Q: What does DD-PBE0 on HSE06 geometries give for a cobalt substitutional in diamond cubic Si (charge -1, spin 1, about Cs symmetry, nucleus: Co with 4 Si at 2.31 to 2.33 Å, part of the defect and with the most spin) (remark: not checked against measurements)?
A: The CQ(⁵⁹Co) is 55.7 MHz.

Task: estimate the HSE06 result for interstitial Co in monoclinic HfO2 (space group P21/c) (charge 0, spin 1/2, about C1 symmetry, nucleus: Co with 4 O at 1.92 to 2.16 Å and 5 Hf at 2.60 to 2.75 Å, part of the defect and with the most spin) (remark: not checked against measurements).
Answer: CQ(⁵⁹Co) 115 MHz and EFG asymmetry parameter η 0.69

Task: estimate the r2SCAN on HSE06 geometries result for cobalt on the zinc site in wurtzite ZnO (space group P63mc, hexagonal) (charge 0, spin 3/2, about C3v symmetry, nucleus: Co with 4 O at 1.97 to 1.99 Å, part of the defect and with the most spin) (remark: not checked against measurements).
Answer: CQ(⁵⁹Co) -4.41 MHz

Task: estimate the HSE06 result for cobalt on the gallium site in wurtzite GaN (space group P63mc, hexagonal) (charge 0, spin 2, about Cs symmetry, nucleus: Co with 4 N at 1.94 to 1.96 Å, part of the defect and with the most spin) (remark: not checked against measurements).
Answer: CQ(⁵⁹Co) 209 MHz and EFG asymmetry parameter η 0.03

Q: What does HSE06 give for cobalt on the gallium site in InGaZnO4 (space group P2/m, monoclinic) (Ga and Zn ordered in rows, charge +1, spin 3/2, about Cs symmetry, nucleus: Co with 5 O at 1.84 to 1.96 Å, part of the defect and with the most spin) (remark: not checked against measurements; the ground state is unsure; the sign means little, as η is near 1)?
A: The CQ(⁵⁹Co) is 134 MHz and the EFG asymmetry parameter η is 0.97.

Task: estimate the PBEsol on HSE06 geometries result for Co on In's site in bixbyite In2O3 (space group Ia-3) (charge +1, spin 1/2, on the In site with 6 O at a mean 2.18 Å, about S6 symmetry, nucleus: Co with 6 O at 1.94 Å, part of the defect and with the most spin) (remark: not checked against measurements).
Answer: CQ(⁵⁹Co) 101 MHz

Task: estimate the DD-PBE0 on HSE06 geometries result for interstitial Co in 4H-SiC (space group P63mc) (4H polytype, charge 0, spin 1/2, about Cs symmetry, nucleus: Co with 4 C at 1.94 to 2.03 Å and 6 Si at 2.20 to 2.32 Å, part of the defect and with the most spin) (remark: not checked against measurements; this charge is never the stable one).
Answer: CQ(⁵⁹Co) 109 MHz